{"compound": "rutile TiO2", "system": "Ga_Ti–Al_Ti complex, charge -1, spin 1/2, about C1 symmetry, nucleus: Al with 6 O at 1.86 to 1.96 Å, part of the defect, 1.96 Å from the atom with the most spin", "method": "hybrid DFT (HSE06)", "remark": "this charge is never the stable one; the isotropic part lacks core polarization", "isotropic ²⁷Al hyperfine coupling a [MHz]": -18.5, "axial ²⁷Al hyperfine coupling b (A∥ = a + 2b) [MHz]": 1.05}
{"compound": "β-Ga2O3", "space_group": "C2/m, no. 12", "system": "Zn_Ga–Ti_Ga complex, charge +1, spin 1/2, on the Ga site with 4 O at a mean 1.84 Å and the Ga site with 6 O at a mean 2.00 Å, about C1 symmetry, nucleus: Ga with 6 O at 1.93 to 2.07 Å, 2.04 Å from the atom with the most spin", "method": "DD-PBE0 on HSE06 geometries", "remark": "the isotropic part lacks core polarization", "isotropic ⁶⁹Ga hyperfine coupling a [MHz]": -46.6, "axial ⁶⁹Ga hyperfine coupling b (A∥ = a + 2b) [MHz]": -0.14}
{"compound": "the second transition state in the aqueous cleavage of the Ti-O bond of Ti(OSiH3)2(OH)-OSiH3 (a cluster model of a silicate of Ti) by HF", "system": "3 further explicit waters, etchant at 1 mol/L, a path on which the metal first binds the new group; at this point: H transfer", "method": "B3LYP-D4/C-PCM", "Ti-O distance (bond to the leaving group) [Å]": 2.067, "magnitude of the imaginary frequency [cm-1]": 606}
{"compound": "Ti", "space_group": "P63/mmc, no. 194", "system": "one phosphorus atom captured by a single vacancy, vacancies in equilibrium, under 1 bar of P2, if no compound forms", "method": "PBEsol on rescaled r2SCAN geometries", "remark": "not checked against measurements; beyond the dilute limit, so only a formal value", "log10 of the solubility in P atoms per host atom (100 °C)": 37.9, "log10 of the solubility in P atoms per host atom (400 °C)": 19.2, "log10 of the solubility in P atoms per host atom (800 °C)": 10.5}
{"compound": "clean Pt(111)", "system": "ordered monolayer of the sulfonic acid C6H6O3S (R-SO3H → RSO3* + ½ H2, R = phenyl), 3.75 molecules per nm², 1 per cell", "method": "optB88-vdW on rev-vdW-DF2 geometries", "remark": "this kind of calculation missed its lab check; such changes were mostly too negative; noisy by about 0.05 eV; includes a rearrangement of the surface", "change in work function on coating [eV]": -2.69}
{"compound": "CH3OH(ads) → CH2OH(ads) + H(ads) on MeCp-covered Rh(211) (1.7 MeCp/nm²)", "system": "1.78 nm² cell", "method": "harmonic transition-state theory on rev-vdW-DF2", "remark": "this method missed its lab check on clean surfaces' barriers; the layer has a lower arrangement that the search missed", "log10 of the forward rate constant in s⁻¹ (200 °C)": 7.5, "log10 of the forward rate constant in s⁻¹ (300 °C)": 8.3, "log10 of the forward rate constant in s⁻¹ (400 °C)": 8.8, "log10 of the backward rate constant in s⁻¹ (300 °C, per site at unit coverages)": 5.0}
{"compound": "amorphous In-Ga oxide (In:Ga = 3:1)", "system": "mean spectrum of 8 random O atoms, defect-free, quenched sample 6, 1 eV broadening, energy scale calibrated to ZnO's measured peak", "method": "LAK with a full core hole on r2SCAN geometries", "remark": "such values missed their lab check; a learned potential made the glass", "onset of the O K-edge absorption (where the cross-section reaches 0.25 Mb) [eV]": 531.68, "centroid of the O K-edge absorption (over 528 to 548 eV) [eV]": 538.47, "peak energy of the O K-edge absorption (1st of 2 peaks) [eV]": 533.9, "peak energy of the O K-edge absorption (2nd of 2 peaks) [eV]": 537.4}
{"compound": "the reaction Ir(EtCp)(chd)* → Ir(chd)* + (EtCp)* on Ir(111) precovered with 5.0 O per nm²", "system": "1.61 nm² cell, chd: 1,3-cyclohexadiene", "method": "harmonic transition-state theory on rev-vdW-DF2", "remark": "this method missed its lab check on clean surfaces' barriers; any barrier to entering the layer is left out; DFT didn't follow the whole path; may be too fast, as any rise to the separated fragments isn't counted", "log10 of the reaction probability per collision from the gas (300 °C, if the layer doesn't block it)": -2.1}
{"compound": "ZB InP", "system": "H_i–N_P complex, charge 0, spin 1/2, about C3v symmetry, nucleus: P with 4 In at 2.56 to 2.57 Å, 8.77 Å from the atom with the most spin, mean of 6 alike", "method": "hybrid DFT (HSE06)", "remark": "the isotropic part lacks core polarization", "principal ³¹P hyperfine value (smallest in size) [MHz]": 5.05, "principal ³¹P hyperfine value (middle in size) [MHz]": 5.12, "principal ³¹P hyperfine value (largest in size) [MHz]": 6.64}
{"compound": "amorphous indium gallium zinc oxide with an atomic ratio of In:Ga:Zn = 1:3:2", "system": "In atom (bonded to 6 O at 2.05 to 2.45 Å), defect-free, quenched sample 8", "method": "LAK on r2SCAN geometries", "remark": "such values missed their lab check, which had only other elements; a learned potential made the glass", "quadrupole coupling C_Q of ¹¹⁵In [MHz]": 252}
{"compound": "cubic Y2O3", "system": "Ti_Y defect, charge +2, spin 1/2, on the Y site with 6 O at a mean 2.28 Å, about C1 symmetry, nucleus: O with 1 Ti at 1.96 Å and 3 Y at 2.39 to 2.53 Å, 2.94 Å from the atom with the most spin", "method": "r2SCAN on HSE06 geometries", "quadrupole coupling eQVzz/h of ¹⁷O [MHz]": -0.77, "net spin on the atom (in its Voronoi cell) [electrons]": 0.048}
{"compound": "clean Co(0001)", "system": "surface Co atom (bonded to 9 Co, and to O of the adsorbate; 0.1 Å above the adsorbate-free surface's top heavy atom) beside reacted WOCl4 (split into Cl3OW (on Co) and Cl (on Co)), coverage 1.19 per nm²", "method": "PBEsol ΔSCF on r2SCAN+rVV10 geometries", "remark": "its lab check passed, but had no case like this; its calibration, in a metal, may not carry over; other products may be lower; about the mean of a spin-split line", "core-level Co 2p3/2 binding energy (from the Fermi level, calibrated to one measured line) [eV]": 778.25}
{"compound": "reaction Ti(C6H6)2* → Ti(cyclo[CCHCHCHCHCH])(C6H6)* + H* on Si-terminated C54-TiSi2(111) precovered with 8.8 Cl per nm²", "system": "1.82 nm² cell", "method": "r2SCAN+rVV10//rev-vdW-DF2", "remark": "the same calculation in rev-vdW-DF2 missed its lab check on clean surfaces' barriers; the surface itself rearranges; an adsorbed state may be short-lived; the layer has a lower arrangement that the search missed; the barrier may be far too high, as the path may not begin at the reactant's lowest pose; the layer rearranges into a higher form than its reference, and a lower one may exist; may include a further rebuilding of the surface; only an estimate, as no saddle converged", "activation barrier from the adsorbed reactant [eV]": 0.91}
{"compound": "low-cristobalite SiO2(101) with 4.9 single silanol groups per square nanometre", "system": "reaction O-Cr(C5H5)* + H2O → O-Cr(OH)* + CpH (co-reactant's ligand exchange; following O-H* + CrCp2 → O-Cr(C5H5)* + CpH; the grafted Cr is bonded to one O and one OH of the surface), 1.63 nm² cell", "method": "RPBE//r2SCAN+rVV10", "remark": "not checked against measurements", "adsorption energy before reaction (negative if bound) [eV]": -0.50, "reaction energy (from the separated reactants to the separated products) [eV]": 0.43, "reaction energy (from the separated reactants to the adsorbed products, before desorption) [eV]": -0.03, "desorption energy of the gaseous product [eV]": 0.46}
{"compound": "uncovered (110) surface of SnO2 with the rutile structure", "system": "ordered monolayer of the phosphonic acid C12H11O3P (R-PO(OH)2 → RPO3H* + H*, R = biphenyl-4-yl, H* on a surface anion), 3.11 molecules per nm², 2 per cell", "method": "rev-vdW-DF2", "remark": "sensitive to the slab's thickness; a proton has passed between the heads, so the equation gives their average form", "mean number of bonds to the surface [per molecule]": 1.5, "mean bond length from the molecule's O to the surface's Sn [Å]": 2.10}
{"compound": "binding of NO3⁻ to [Ru(NO3)(H2O)5]⁺ in water to form [Ru(NO3)2(H2O)4] and H2O", "system": "ligand, in any protonation state: nitrate", "method": "r2SCAN-D4/SMD//B3LYP-D4 with 12 explicit outer waters", "remark": "the same calculation in ωB97M-V/SMD missed its lab check; the method's mean absolute error on like measurements is 2.9 log units", "log10 of the binding constant at 25 °C": 2.2}